According to transition-state theory on optB88-vdW//r²SCAN+rVV10, the reaction Ru(tmm)(CO)3 → Ru(tmm)(CO)2* + CO* (Ru(tmm)(CO)3 = tricarbonyl(trimethylenemethane)ruthenium) at a full inhibitor layer of acetylacetone (enol) (bound by Hacac → C5H7O2* + ½ H2; 3.3 per nm²) on clean (110) surface of molybdenum (1.54 nm² cell, gas at 10 Pa) (remark: not checked against measurements; a higher saddle may lie on the way; an unconfirmed saddle; with estimated vibrations) has a log10 of the site-normalized net reaction rate in s⁻¹ at 150 °C, with competing channels neglected of -29.2, a log10 of the site-normalized net reaction rate in s⁻¹ at 250 °C, with competing channels neglected of -24.1 and a log10 of the site-normalized net reaction rate in s⁻¹ at 350 °C, with competing channels neglected of -20.7.
According to transition-state theory on HSE06-D3(BJ)//r²SCAN+rVV10, the reaction Mo(CO)6 → Mo(CO)5* + CO at a full inhibitor layer of butyl(dimethylamino)dimethylsilane (bound by SiMe2(nBu)(NMe2) + H* → SiC6H15* + C2H7N; 2.1 per nm²) on amorphous SiO2 with 4.1 OH per nm² (1.45 nm² cell, gas at 10 Pa) (remark: not checked against measurements; one patch of a glass that a learned potential made; the slab has a lower form; with estimated vibrations) has a log10 of the site-normalized net reaction rate in s⁻¹ at 150 °C, with competing channels neglected of -15.3, a log10 of the site-normalized net reaction rate in s⁻¹ at 250 °C, with competing channels neglected of -12.5 and a log10 of the site-normalized net reaction rate in s⁻¹ at 350 °C, with competing channels neglected of -10.5.